First-principles data

SnSe₂ [Fd-3m] by PET-OMat-S (machine-learned potential) (remark: without LO-TO splitting) => top optical phonon 220 cm-1
Mn₃Zn₂C [P4₁32] by DFT (PBE) => net moment 0.90 μB/atom
TaMoCN [R3m] by DFT (PBEsol) => volume 10.6 Å³/atom
thortveitite-type In2Ge2O7 [C2/m] by DFT (PBEsol) => calculated smallest direct gap 1.963 eV; vs measured: band gap = 4.43 eV
ordered SrZr₀.₅Ti₀.₅O₃ [I4/m] by DFT (r2SCAN) => lattice constant a 5.642 Å, lattice constant c 8.104 Å, density 5.281 g/cm³, mean distance to the nearest neighbour 2.107 Å, shortest distance from Ti to its first shell of neighbours 1.964 Å, longest distance from Ti to its first shell of neighbours 1.968 Å
GeSSe, atomically thin sheet by DFT (r2SCAN) (remark: doubtful) => electron affinity 5.53 eV
TiSiC₂ [R3m] by DFT (PBEsol) => shear modulus (Hill average) 63.98 GPa, Young's modulus (Hill average) 172.5 GPa, elastic constant C11 349.2 GPa, elastic constant C12 113.5 GPa, elastic constant C13 102.2 GPa
ordered Cs₀.₅Rb₀.₅CaCl₃ [P4/mmm] by DFT (PBEsol) => mean electron mass 0.40 m_e